Computed values

Ga$_3$InP$_2$Sb$_2$ [Cc] | GGA-PBEsol | E$_f$: -0.1 eV/atom